{"formula": "MgSc3Fe2", "sg": "P4/mmm", "case": "(110) surface, 6.6 Å film", "xc": "HSE06", "E_vac − EF [eV]": 3.7}
{"formula": "NbRu3", "sg": "I4/mmm", "case": "(100) face, 3.8 Å thick layer", "xc": "HSE06", "E_vac − EF [eV]": 4.1}